Computed values

Formula, Method, Minimum adsorbate–surface Al–Ru distance [Å], Al–F bond length in the adsorbate [Å]
AlF adsorbed on the Ru (0001) facet, rev-vdW-DF2, 2.55, 1.66